DFT results

[PBE] SrCaBr₃Cl (space group R3m, no. 160) (remark: doubtful: the cell and its end members may not have kept one structure): mixing enthalpy with respect to R3̄m SrCaCl₄ and R3̄m SrCaBr₄ = 12.60 meV per atom
[PET-OMat-S+D3(BJ) (machine-learned potential)] GaAl₂AsSb₂ (space group Cm, no. 8), Sb_{As}× defect, 30-atom cell, from the pure elements: E_f = 0.6 eV